HSE06 + SOC run on MgTiTeO6 (space group P-31c, #163), p-type carriers finished: Seebeck coefficient at 600 K (doping 1e+18 per cm³) = 861 μV/K, Seebeck coefficient at 600 K (doping 1e+19 per cm³) = 662 μV/K, Seebeck coefficient at 600 K (doping 1e+20 per cm³) = 464 μV/K, Seebeck coefficient at 600 K (doping 1e+21 per cm³) = 268 μV/K